Computed values

formula & space group & system & functional & remark & result \\
\hline
amorphous In2O3 & - & In atom (bonded to 6 O; 3.66 Å from the defect) at an O vacancy with one H 3.3 Å away (charge -1; as H on metal; the missing O was bonded to 3 In; the metals nearest to the vacant site are In at 1.4 Å, In at 1.9 Å, In at 2.3 Å, In at 3.1 Å and In at 3.8 Å) & r2SCAN meta-GGA & such values missed their lab check, which had only other elements; a learned potential made the glass; metals trap two of the electrons, and in HSE06 such forms are almost never as stable as charge +1; the sign means little, as η is near 1 & indium-115 quadrupolar coupling C_Q 118 MHz; quadrupole asymmetry parameter η 0.98 \\
quartz (SiO2) & No. 154 & C_{O}–S_{O} center, charge +1, spin 1/2, about C1 symmetry, nucleus: Si with 3 O at 1.58 to 1.60 Å and 1 S at 2.27 Å, 3.61 Å from the atom with the most spin & DD-PBE0 on HSE06 geometries & - & local spin population from Voronoi analysis 0.045 electrons \\
4H-SiC & No. 186 & Mg_{Si}–S_{C} center, 4H polytype, charge +1, spin 1/2, on the quasi-cubic site of C and the quasi-cubic site of Si, about C1 symmetry, nucleus: C with 4 Si at 1.88 to 1.90 Å, 2.84 Å from the atom with the most spin & r2SCAN on HSE06 geometries & in a test radical the isotropic part was over 25% off the all-electron value & isotropic ¹³C hyperfine coupling constant 17.5 MHz; axial component b of the carbon-13 hyperfine tensor (A∥ = a + 2b) 10.4 MHz \\
otherwise clean GaN(10-10) surface & - & reaction Al(CH3)2* + H* → AlCH3* + CH4(g) (elimination from an adsorbed fragment; the group's CH3 leaves with the other site's H) at two bonded surface atoms (Ga-H and N-Al(CH3)2), 1.32 nm² cell & RPBE//r2SCAN+rVV10 & not checked against measurements; the surface rearranged as it relaxed & desorption energy of the gaseous product -0.15 eV \\